Simulation summary

## amorphous gallium-zinc oxide (1:1 Ga:Zn), O atom (neighbours Ga at 1.80 Å (which has 3 O), Zn at 1.87 Å (4 O), Zn at 1.94 Å (4 O); 1.63 Å from the defect) at an O vacancy (charge +1; the missing O was bonded to 1 Ga and 2 Zn; nearest metals Ga at 1.5 Å, Zn at 2.1 Å, Zn at 2.2 Å, Ga at 2.9 Å and Ga at 3.2 Å)
HSE06 on r2SCAN geometries results
remark: a learned potential made the glass; this form is never the stable one in HSE06
net s spin on the atom (in its PAW sphere): 0.007 electrons
net p spin on the atom (in its PAW sphere): 0.059 electrons

## amorphous indium-gallium oxide (3:1 In:Ga), In atom (neighbours O at 2.10, 2.11, 2.17, 2.19 and 2.44 Å; nearest metal In at 3.23 Å; 3.72 Å from the defect) at an O vacancy (charge +1; the missing O was bonded to 4 In; nearest metals In at 2.0 Å, In at 2.2 Å, In at 2.3 Å, In at 3.0 Å and Ga at 3.2 Å)
r²SCAN results
remark: a learned potential made the glass; it may ionize in a larger cell; this form is never the stable one in HSE06
net s spin on the atom (in its PAW sphere): 0.006 electrons
net p spin on the atom (in its PAW sphere): 0.001 electrons
net d spin on the atom (in its PAW sphere): 0.001 electrons

## amorphous In-Ga-Zn oxide (In:Ga:Zn = 1:1:2), O atom (neighbours Ga at 1.81 Å (which has 3 O), In at 2.10 Å (6 O), In at 2.25 Å (6 O); 2.85 Å from the defect) at an O vacancy (charge +1; the missing O was bonded to 1 Ga and 3 Zn; nearest metals Ga at 1.8 Å, Zn at 2.1 Å, Zn at 2.2 Å, Zn at 2.2 Å and In at 2.9 Å)
HSE06 on r2SCAN geometries results
remark: a learned potential made the glass; it may ionize in a larger cell; this form is never the stable one in HSE06
net s spin on the atom (in its PAW sphere): 0.006 electrons
net p spin on the atom (in its PAW sphere): 0.055 electrons

## amorphous indium-gallium oxide (1:5 In:Ga), In atom (neighbours O at 2.08, 2.12, 2.14, 2.23 and 2.25 Å; nearest metal Ga at 3.09 Å; 5.1 Å from the defect) at an O vacancy (charge +1; the missing O was bonded to 3 Ga; nearest metals Ga at 1.8 Å, Ga at 2.2 Å, Ga at 2.2 Å, Ga at 2.7 Å and Ga at 3.4 Å)
HSE06 on r2SCAN geometries results
remark: a learned potential made the glass; this form is never the stable one in HSE06
net s spin on the atom (in its PAW sphere): 0.003 electrons
net p spin on the atom (in its PAW sphere): 0.001 electrons
net d spin on the atom (in its PAW sphere): 0.001 electrons

## amorphous In-Ga-Zn oxide (In:Ga:Zn = 3:1:2), In atom (neighbours O at 2.04, 2.08, 2.19 and 2.20 Å; nearest metal Zn at 3.01 Å; 1.9 Å from the defect) with the most spin in its sphere at an O vacancy (charge +1; the missing O was bonded to 4 In; nearest metals In at 1.9 Å, In at 2.2 Å, In at 2.3 Å, In at 2.4 Å and Ga at 3.4 Å)
r²SCAN results
remark: a learned potential made the glass; it may ionize in a larger cell
net s spin on the atom (in its PAW sphere): 0.086 electrons
net p spin on the atom (in its PAW sphere): 0.070 electrons
net d spin on the atom (in its PAW sphere): 0.008 electrons

## low-density amorphous InGaZnO4 (5.53 g/cm³), In atom (neighbours O at 2.06, 2.11, 2.17 and 2.18 Å; nearest metal Ga at 3.01 Å; 1.95 Å from the defect) at an O vacancy (charge +1; the missing O was bonded to 3 In; nearest metals In at 1.9 Å, In at 2.0 Å, In at 2.6 Å, Ga at 2.9 Å and In at 3.1 Å)
HSE06 on r2SCAN geometries results
remark: a learned potential made the glass; this form is never the stable one in HSE06
net s spin on the atom (in its PAW sphere): 0.056 electrons
net p spin on the atom (in its PAW sphere): 0.048 electrons
net d spin on the atom (in its PAW sphere): 0.014 electrons

## amorphous indium-gallium oxide (1:2 In:Ga), Ga atom (neighbours O at 1.86, 1.89, 2.00, 2.03, 2.08 and 2.24 Å; nearest metal Ga at 2.77 Å; 4.28 Å from the defect) at interstitial H (charge 0; as H on metal; nearest metals Ga at 2.0 Å, Ga at 2.7 Å, Ga at 2.8 Å, Ga at 3.0 Å and Ga at 3.1 Å)
LAK on r2SCAN geometries results
remark: a learned potential made the glass; this form is never the stable one in HSE06
net s spin on the atom (in its PAW sphere): 0.001 electrons
net p spin on the atom (in its PAW sphere): 0.001 electrons
net d spin on the atom (in its PAW sphere): 0.000 electrons

## amorphous InGaZnO_x (In/Ga/Zn molar ratio 1/3/6), O atom (neighbours Ga at 1.89 Å (which has 4 O), Zn at 1.96 Å (4 O), Zn at 2.00 Å (4 O), Zn at 2.14 Å (4 O); 2.67 Å from the defect) at an O vacancy (charge +1; the missing O was bonded to 4 Zn; nearest metals Zn at 1.9 Å, Zn at 2.0 Å, Zn at 2.3 Å, Zn at 2.5 Å and Zn at 2.6 Å)
r²SCAN results
remark: a learned potential made the glass; it may ionize in a larger cell; this form is never the stable one in HSE06
net s spin on the atom (in its PAW sphere): 0.006 electrons
net p spin on the atom (in its PAW sphere): 0.027 electrons

## amorphous InGaZnO_x (In/Ga/Zn molar ratio 1/2/1), O atom (neighbours Ga at 1.86 Å (which has 4 O), Ga at 1.94 Å (5 O), Zn at 1.96 Å (4 O); 3.16 Å from the defect) at an O vacancy (charge +1; the missing O was bonded to 3 Ga; nearest metals Ga at 1.7 Å, Ga at 1.9 Å, Ga at 2.6 Å, Ga at 3.4 Å and Zn at 3.4 Å)
HSE06 on r2SCAN geometries results
remark: a learned potential made the glass; this form is never the stable one in HSE06
net s spin on the atom (in its PAW sphere): 0.004 electrons
net p spin on the atom (in its PAW sphere): 0.057 electrons

## amorphous In-Ga-Zn oxide (In:Ga:Zn = 4:1:1), O atom (neighbours In at 2.12 Å (which has 5 O), In at 2.20 Å (5 O), In at 2.20 Å (6 O), In at 2.22 Å (6 O); 3.11 Å from the defect) at an O vacancy (charge +1; the missing O was bonded to 4 In; nearest metals In at 2.2 Å, In at 2.3 Å, In at 2.5 Å, In at 2.7 Å and Ga at 3.3 Å)
HSE06 on r2SCAN geometries results
remark: a learned potential made the glass; it may ionize in a larger cell; this form is never the stable one in HSE06
net s spin on the atom (in its PAW sphere): 0.010 electrons
net p spin on the atom (in its PAW sphere): 0.052 electrons

## amorphous indium-zinc oxide (1:2 In:Zn), Zn atom (neighbours O at 1.91, 1.94 and 1.94 Å; nearest metal In at 2.99 Å; 2.21 Å from the defect) at an O vacancy (charge +1; the missing O was bonded to 2 In and 2 Zn; nearest metals In at 1.7 Å, Zn at 2.2 Å, Zn at 2.5 Å, In at 2.6 Å and Zn at 2.9 Å)
r²SCAN results
remark: a learned potential made the glass; it may ionize in a larger cell; this form is never the stable one in HSE06
net s spin on the atom (in its PAW sphere): 0.012 electrons
net p spin on the atom (in its PAW sphere): 0.026 electrons
net d spin on the atom (in its PAW sphere): 0.016 electrons

## amorphous gallium-zinc oxide (5:1 Ga:Zn), Ga atom (neighbours O at 1.84, 1.86 and 1.97 Å; nearest metal Zn at 3.02 Å; 1.81 Å from the defect) with the most spin in its sphere at an O vacancy (charge +1; the missing O was bonded to 2 Ga and 1 Zn; nearest metals Ga at 1.8 Å, Zn at 2.0 Å, Ga at 2.7 Å, Ga at 3.2 Å and Ga at 3.7 Å)
LAK on r2SCAN geometries results
remark: a learned potential made the glass; this form is never the stable one in HSE06
net s spin on the atom (in its PAW sphere): 0.133 electrons
net p spin on the atom (in its PAW sphere): 0.104 electrons
net d spin on the atom (in its PAW sphere): 0.001 electrons

## amorphous InGaZnO_x (In/Ga/Zn molar ratio 1/3/2), O atom (neighbours Zn at 1.99 Å (which has 5 O), Zn at 2.00 Å (4 O), Zn at 2.05 Å (4 O), In at 2.19 Å (5 O); 3.87 Å from the defect) at an O vacancy holding one H (charge 0; as H on metal; the missing O was bonded to 1 In and 3 Ga; nearest metals Ga at 1.7 Å, In at 2.2 Å, Ga at 2.3 Å, Ga at 2.4 Å and Ga at 3.0 Å)
HSE06 on r2SCAN geometries results
remark: a learned potential made the glass; this form is never the stable one in HSE06
net s spin on the atom (in its PAW sphere): 0.003 electrons
net p spin on the atom (in its PAW sphere): 0.036 electrons

## amorphous gallium-zinc oxide (2:1 Ga:Zn), Ga atom (neighbours O at 1.82, 1.85, 1.85 and 1.87 Å; nearest metal Ga at 3.03 Å; 2.55 Å from the defect) at interstitial H (charge 0; as H on metal; nearest metals Zn at 1.7 Å, Ga at 1.9 Å, Ga at 2.6 Å, Zn at 2.8 Å and Ga at 3.4 Å)
r²SCAN results
remark: a learned potential made the glass; the structure isn't a minimum in HSE06; this form is never the stable one in HSE06
net s spin on the atom (in its PAW sphere): -0.002 electrons
net p spin on the atom (in its PAW sphere): -0.003 electrons
net d spin on the atom (in its PAW sphere): -0.001 electrons

## amorphous InGaZnO_x (In/Ga/Zn molar ratio 5/1/6), O atom (neighbours In at 2.23 Å (which has 6 O), In at 2.36 Å (6 O), Zn at 2.38 Å (5 O), In at 2.39 Å (4 O), In at 2.40 Å (6 O); 2.5 Å from the defect) at an O vacancy (charge +1; the missing O was bonded to 2 In and 2 Zn; nearest metals In at 1.7 Å, In at 2.1 Å, Zn at 2.4 Å, Zn at 2.7 Å and Zn at 2.9 Å)
LAK on r2SCAN geometries results
remark: a learned potential made the glass; it may ionize in a larger cell; this form is never the stable one in HSE06
net s spin on the atom (in its PAW sphere): 0.005 electrons
net p spin on the atom (in its PAW sphere): 0.066 electrons

## amorphous indium-zinc oxide (1:1 In:Zn), In atom (neighbours O at 2.12, 2.12, 2.13 and 2.24 Å; nearest metal Zn at 3.02 Å; 2.12 Å from the defect) with the most spin in its sphere at an O vacancy (charge +1; the missing O was bonded to 4 In; nearest metals In at 2.1 Å, In at 2.3 Å, In at 2.4 Å, In at 2.4 Å and Zn at 3.3 Å)
HSE06 on r2SCAN geometries results
remark: a learned potential made the glass; it may ionize in a larger cell; this form is never the stable one in HSE06
net s spin on the atom (in its PAW sphere): 0.068 electrons
net p spin on the atom (in its PAW sphere): 0.035 electrons
net d spin on the atom (in its PAW sphere): 0.005 electrons